First-principles data

r2SCAN+rVV10 run on LiTlMgSe3 in Cm finished: density = 4.92 g/cm³, energy above competing phases = 26 meV/atom, cohesive energy = 3.27 eV/atom
r2SCAN+rVV10 run on Co3Ta4Se12 in P-1 finished: bulk modulus = 41 GPa
r2SCAN+rVV10 run on Sr2PdCu in P21/m, (100) surface finished: work function = 2.24 eV
DFT (LDA) run on NiAuSn2 in P-3m1 finished: net magnetic moment = 0.00 μB per atom
DFT-r2SCAN run on TiCo4Ga3 in I4/mmm finished: volume = 12.0 Å³ per atom
DFT-r2SCAN run on Mn3Ni20P6 in Fm-3m finished: shear modulus = 72 GPa, Young's modulus = 192 GPa
r2SCAN+rVV10 run on SrCa2Sc6O12 in P-3 finished: formation energy = -3.72 eV per atom
r2SCAN+rVV10 run on LiTiO(AsO4) in Pnma, (001) facet (remark: about 0.3 eV more on a face of like energy) finished: semilocal electron affinity = 3.25 eV, semilocal ionisation energy = 7.07 eV
DFT-r2SCAN run on Pb2ZrTiO6 in P4mm finished: net magnetic moment = 0.00 μB per atom
DFT-r2SCAN run on DyCu3S3 in R-3 (remark: 4f moments left out) finished: net magnetic moment = 0.00 μB per atom
DFT-HSE06 run on Na3Fe5O9 in C2/c finished: net magnetic moment = 0.00 μB per atom
DFT-r2SCAN run on Nb8Re in I4/mmm finished: formation energy = -0.10 eV per atom
DFT-r2SCAN run on Zr4CoN2 in Cmcm finished: bulk modulus = 178 GPa
DFT-r2SCAN run on BaSr2Ca2F10 in R-3m finished: formation energy = -4.20 eV per atom
DFT-r2SCAN run on ScNiB3 in Cmcm finished: volume = 9.2 Å³ per atom
DFT-r2SCAN run on Ba3Sb2O8 in R-3m finished: net magnetic moment = 0.00 μB per atom
DFT-r2SCAN run on perovskite LaPdO3 finished: net magnetic moment = 0.00 μB per atom
DFT-r2SCAN run on Ca7SiN6 in Pbcn finished: density = 3.07 g/cm³, energy above competing phases = -12 meV/atom, cohesive energy = 4.59 eV/atom
derived from HSE06, and from the study of self-trapping (r2SCAN+rVV10, with the carrier's self-interaction removed), with any spin-orbit correction run on Ge5F12 in P21/c finished: theoretical band gap, with any spin-orbit shift, less the depth of the self-trapped hole's level = 2.38 eV
DFT-r2SCAN run on Fe5CoGa2(100) in P-4m2, slab: large finished: adsorption energy of N by r2SCAN = -1.07 eV, adsorption energy of O by r2SCAN = -1.08 eV, adsorption energy of N less that of O by r2SCAN = 0.012 eV
r2SCAN+rVV10 run on TiWRe in I4mm finished: volume = 15.3 Å³ per atom
DFT-HSE06 run on Sr4V4O11 in C2/c finished: formation energy = -2.85 eV per atom
DFT-r2SCAN run on Zr2As3Se in P4mm finished: bulk modulus = 116 GPa
r2SCAN+rVV10 run on BaPbSi2O6 in Cmcm finished: formation energy = -2.86 eV per atom